{"formula": "hexagonal ordered Na1.5Li1.5Bi", "sg": "P-6m2", "case": "Te(Bi) defect (next to 2 Li and 9 Na), 1 in 6", "xc": "PBE", "substitution energy [eV]": -0.71}
{"formula": "trigonal B2CTe", "sg": "P3m1", "xc": "PBE+rVV10L", "remark": "doubtful: it includes the strain energy of another functional's geometry", "formation energy [eV per atom]": 0.78}